First-principles data

r2SCAN+SOC predicts that MoWNb (P3m1) has a density of states within about 0.2 eV of the Fermi level of 0.462 states/eV per atom and a mean Fermi velocity of 7.544 10⁵ m/s.
MACE-MPA-0 (machine-learned potential) gives 10H-zinc monosulfide (ε_biax = +1.5% in the (11-20) plane, all other strains zero) an energy relative to the unstrained cell of 4.472 meV/atom and a mean in-plane stress, positive in tension of 2.291 GPa.